According to r²SCAN, BaPa2VN5 (Immm, no. 71) has a ρ of 9.23 g cm⁻³, an energy above the convex hull of competing phases of 4 meV atom⁻¹ and a cohesive energy Ec of 6.49 eV/atom.

According to r²SCAN, tribarium tungstate (Ba3WO6) (Fm-3m, no. 225) has an ion-clamped dielectric constant (r²SCAN) of 4.19.

According to r2SCAN+rVV10, GdNiGa4 (Cmcm, no. 63) has a maximum atomic magnetic moment μ_max of 7.06 Bohr magnetons, a Js of 0.00 T, a Fermi-level spin polarization magnitude of 0.0 % and an energy by which FM order is favored over the best competing order of -8 meV per magnetic atom.

According to r²SCAN, ZnMn2(BO3)2 (P21212) has a magnetic moment per atom of 0.00 μB/atom.

At the PBE level, CsIrSe2 (R3m, no. 160) shows a magnetic moment per atom of 0.00 μB/atom.

At the r²SCAN level, TaV4P5 (P-6m2, no. 187) shows an E_f of -0.89 eV/atom.

At the r²SCAN level, MnCo3Ge2 (Immm, no. 71) shows a ρ of 8.92 g cm⁻³, an energy above the convex hull of competing phases of 49 meV atom⁻¹, a cohesive energy Ec of 4.36 eV/atom and a DOS at the Fermi level of 0.28 per eV per atom.

According to r²SCAN, La2Cu8Zn9 (R-3m, no. 166) has an E_f of -0.20 eV/atom.